First-principles data

r2SCAN+rVV10 run on clean Ru(0001), reaction [C8H17S]* + HfCp(NMe2)3 → NMe2* + [C8H17S]Hf(C5H5)(NMe2)2 (HfCp(NMe2)3 = (cyclopentadienyl)tris(dimethylamido)hafnium) at a full inhibitor layer of 1-octanethiol (bound by OctSH → C8H17S* + ½ H2; 5.7 per nm²), less one molecule per cell,, 1.57 nm² supercell (remark: not checked against measurements; from a constrained structure, not a true saddle; the reference layer relaxed to a lower form) finished: ΔETS (vs. separated reactants) = 4.99 eV, activation energy from the adsorbed state = 5.59 eV